Calculated properties

1. diamond cubic Si in Fd-3m, v_Si-Al_Si complex, charge -2, spin 1/2, about C2h symmetry, nucleus: Si with 4 Si at 2.34 to 2.37 Å, 2.36 Å from the atom with the most spin, mean of 4 alike: PBEsol on HSE06 geometries net spin on the atom (in its Voronoi cell) 0.020 electrons